Simulation summary

crystal & system & method & remark & Bader effective charge of carbon in the ground state [e] & Q$_{Bader}$ of C (final state, incl. core-hole charge) [e] & adsorbate's uptake of Bader electrons in response to core ionisation (overstates the charge transfer) \\
\hline
amorphous SiO$_2$ with 4.1 Si-CH$_3$ groups/nm² & C atom (in C2H4; bonded to 2 H and C, and to C of the surface) of reacted C2H4 (turned into C3H7 (with CH3 from the slab, on Si)), coverage 0.69 per nm² & r2SCAN on r2SCAN+rVV10 geometries & one small patch, and a learned potential made the glass; other products may be lower & 0.09 & -1.05 & 0.65 \\